Computed values

Compound  Case  Functional  Remark  Result
an O vacancy with added H near the interface of amorphous Al2O3 on amorphous InGa3Zn2O8  2.0 Å into the amorphous Al2O3 from interface 1  HSE06 hybrid DFT  one site in one model; one charge is only metastable; the passivant doesn't stay bonded at the defect; includes a wider rearrangement of the stack; an unsure charge correction; this method missed its lab check  transition level above valence band of amorphous InGa3Zn2O8 (+3/+1) 3.45 eV
O vacancy with added N near the amorphous HfO2/amorphous InGa3Zn2O8 interface  at a depth of 5.8 Å in amorphous HfO2 from interface 1  TASK  one site in one model; a metastable level in HSE06; the same calculation in HSE06 missed its lab check  transition level above valence band of amorphous InGa3Zn2O8 (0/-1) 1.70 eV